DFT results

Q: What does r2SCAN+U give for CoAlPaO6 in P312?
A: The in-plane (ab) hole effective mass is 5.9 m_e and the hole effective mass along c is 2.5 m_e.